First-principles data

| formula | symmetry | system | functional | density of states within about 0.2 eV of the Fermi level [states/eV per atom] |
|---|---|---|---|---|
| Ti4Mo3 | Cm | -1% (010) biaxial strain | HSE12 | 0.674 |